TASK predicts that boron nitride (BN) [Fmm2, #42] (+3% [100]/[010] shear strain) has a theoretical energy band gap of 4.9 eV. Measurements on unstrained BN (phase not stated) find a band gap of 6.0 eV (indirect).
DFT (r2SCAN) gives Y₂Au₃Si [Pmm2, #25] ((100) biaxial strain, ε = +1.5%) an atomic volume of 21 Å³/atom.
DFT (r2SCAN) predicts that SrMgSb [I4/mmm, #139] (with the lattice vectors of CaMgSb) has an average DOS within approximately ±0.2 eV of the Fermi level of 0.225 states/eV per atom.
rVV10 predicts that C₅H₁₂Cl₂N₄OZn [P1̄, #2] (remark: without LO-TO splitting) has a highest-frequency Γ mode without LO–TO splitting of 3446 cm-1.